First-principles data

CGe7 [Pmm2] was studied in GFN1-xTB (tight binding) (remark: without LO-TO splitting), where its highest-frequency Γ mode without LO–TO splitting equals 438 cm⁻¹.

Ag₂Ga₂SeSTe₂ [C2] (-0.5% biaxial strain parallel to (001)) was studied in evGW0@r²SCAN, where its computed bandgap energy equals 1.48 eV.

Within r2SCAN meta-GGA, ZnAlSbS [R3m] is found to have a crystal density of 4.139 g/cm^3, a mean NN distance of 2.423 Å, an a-axis length of 4.151 Å, a unit cell dimension c of 19.86 Å and an avg. NN distance at the Sb site (4 neighbors) of 2.592 Å.

Within HSEsol, NbTaCN [P31m] is found to have a density of states within about 0.4 eV of the Fermi energy of 0.266 states/eV per atom.

Within DFT (PBEsol), Fe2CoZn [P4mm] is found to have a magnetic moment of 1.52 μB per atom.

CsTaO₃ [Cmmm] was studied in SevenNet-l3i5 (machine-learned potential), where its atomic volume equals 15.2 Å^3/atom.

Mg₄SSeTe₂ [Amm2] was studied in DFT-LDA (remark: doubtful), where its direction-averaged hole mass mh (harmonic mean) equals 0.481 mₑ.

SrZn₂Al₂ [I4/mmm] was studied in SevenNet-0 (machine-learned potential), where its atomic volume equals 20.8 Å^3/atom.